Computed values

Calculations on a beryllium atom occupying an aluminum lattice site in alpha-Al<sub>2</sub>O<sub>3</sub> (total magnetic moment 3 μB for q = +2 and 2 μB for q = +1) with HISS (remark: the spin is unsure; this method missed its lab check) yield a trap level E<sub>t</sub> − E<sub>v</sub> (2+/+) of 0.89 eV and a trap depth E<sub>c</sub> − E<sub>t</sub> (2+/+) of 8.55 eV.